First-principles data

Crystal; Symmetry; Case; Theory; Remark; Result
Fe3Ta2Zr; P4/mmm; +2.4% biaxial strain in the (001) plane; PET-OMat-S (machine-learned potential); -; "energy relative to the unstrained cell 14.14 meV/atom; mean in-plane stress, positive in tension 6.144 GPa"
Nb3TaP8; P1; +3.6% biaxial strain in the (001) plane; GAM; doubtful: it relaxed to a cell whose proportions differ from the given one's by over 8%; "energy relative to the unstrained cell 22.85 meV/atom; mean in-plane stress, positive in tension 6.759 GPa"
Al3GaSbAs3; P3m1; -1.2% biaxial strain in the (0001) plane; MACE-MPA-0 (machine-learned potential); -; "energy relative to the unstrained cell 3.069 meV/atom; mean in-plane stress, positive in tension -1.663 GPa"
Mg2ZnBN3; P63/mmc; -2.25% biaxial strain in the (0001) plane, other dimensions held; PET-OMat-S (machine-learned potential); -; "energy relative to the unstrained cell 11.10 meV/atom; mean in-plane stress, positive in tension -6.665 GPa"
C6H2Ga2Cl2O4; P-1; +0.8% uniaxial strain along [100]; r2SCAN+D3(BJ); -; "energy relative to the unstrained cell 0.002 meV/atom; uniaxial stress, positive in tension 0.013 GPa"
YTiPt6; P4/mmm; +1.12% shear strain between [110] and [001]; MACE-MPA-0 (machine-learned potential); -; "energy relative to the unstrained cell 0.658 meV/atom; shear stress 1.137 GPa"
In3Al2PSb4; C2; -1.5% biaxial strain in the (001) plane; PET-OMAD-S (machine-learned potential); -; "energy relative to the unstrained cell 3.302 meV/atom; mean in-plane stress, positive in tension -1.197 GPa"
FeNi9Cu2; P4/mmm; +2.4% uniaxial strain along [001], other dimensions held; PET-OMat-S (machine-learned potential); -; "energy relative to the unstrained cell 4.801 meV/atom; uniaxial stress, positive in tension 5.713 GPa"
LaTiNO2; I212121; +3% biaxial strain in the (001) plane, other dimensions held; PBEsol; -; "energy relative to the unstrained cell 29.41 meV/atom; mean in-plane stress, positive in tension 12.39 GPa"
Cr2IrSbO8; Cmmm; +0.75% uniaxial strain along [001]; CHGNet 0.3.0 (machine-learned potential); -; "energy relative to the unstrained cell 0.458 meV/atom; uniaxial stress, positive in tension 1.769 GPa"
wurtzite-stannite SnHgAg2Se4; -; +1% uniaxial strain along [001]; r2SCAN; -; "energy relative to the unstrained cell 0.475 meV/atom; uniaxial stress, positive in tension 0.551 GPa"
C2H8FN4O4P; Cc; -1.5% uniaxial strain along [001], other dimensions held; rVV10; -; "energy relative to the unstrained cell 0.154 meV/atom; uniaxial stress, positive in tension -0.462 GPa"
Ti3Ru3IrPt2Sn3; Imm2; +2.25% uniaxial strain along [100], other dimensions held; PBEsol; -; "energy relative to the unstrained cell 6.787 meV/atom; uniaxial stress, positive in tension 6.088 GPa"
C5FeO5; C2/c; +2% biaxial strain in the (001) plane, other dimensions held; r2SCAN+rVV10; -; "energy relative to the unstrained cell 0.834 meV/atom; mean in-plane stress, positive in tension 0.408 GPa"
WCrSi4C6; P3m1; +1.6% biaxial strain in the (0001) plane; SevenNet-l3i5 (machine-learned potential); -; "energy relative to the unstrained cell 6.349 meV/atom; mean in-plane stress, positive in tension 5.670 GPa"
Fe2Si (diiron silicide); P-3m1; -0.5% biaxial strain in the (0001) plane; MACE-MPA-0 (machine-learned potential); -; "energy relative to the unstrained cell 0.815 meV/atom; mean in-plane stress, positive in tension -2.410 GPa"
GaIn4AsSb4; Imm2; -1.6% biaxial strain in the (001) plane; SOGGA; doubtful; energy relative to the unstrained cell 3.457 meV/atom
monoclinic gallium(III) sulfide; -; +3.38% shear strain between [001] and [010]; PET-MAD-S 1.6+D3(BJ) (machine-learned potential); -; "energy relative to the unstrained cell 2.067 meV/atom; shear stress 0.914 GPa"
Ni2PtCoSi4; I4mm; -2.4% biaxial strain in the (001) plane; MACE-MPA-0 (machine-learned potential); -; "energy relative to the unstrained cell 10.55 meV/atom; mean in-plane stress, positive in tension -5.888 GPa"
Al6N2P3As; P3m1; -1% biaxial strain in the (0001) plane; SCAN+rVV10; -; "energy relative to the unstrained cell 2.480 meV/atom; mean in-plane stress, positive in tension -2.226 GPa"
Sn3TiS8; R-3m; +1% biaxial strain in the (11-20) plane; MACE-MPA-0 (machine-learned potential); -; "energy relative to the unstrained cell 1.353 meV/atom; mean in-plane stress, positive in tension 0.924 GPa"
Pt3CuAu2La2; Cm; +1.2% biaxial strain in the (001) plane; PBEsol; -; "energy relative to the unstrained cell 2.299 meV/atom; mean in-plane stress, positive in tension 1.635 GPa"
Ni7Ge; P-6m2; +2.4% biaxial strain in the (0001) plane; r2SCAN; doubtful; "energy relative to the unstrained cell 13.28 meV/atom; mean in-plane stress, positive in tension 7.970 GPa"
BiInAu3; P3m1; +1% biaxial strain in the (0001) plane; PET-OMat-S (machine-learned potential); -; "energy relative to the unstrained cell 0.985 meV/atom; mean in-plane stress, positive in tension 0.636 GPa"